Sn at the Σ5 (310)[001] symmetric tilt grain boundary in bcc W, substituting for W, 3.15 solute atoms per nm² by PBEsol with spin–orbit coupling + Landauer transport (remark: the same calculation in r2SCAN missed its lab check on pure metals' clean boundaries; may not be converged) -> excess specific resistance relative to the clean boundary 0.59 fΩ m², resistance–area product (RA) 1.83 fΩ m², electron reflection coefficient R (mean) 59.7 %, Landauer G/A 0.3254 ×10¹⁵ S/m²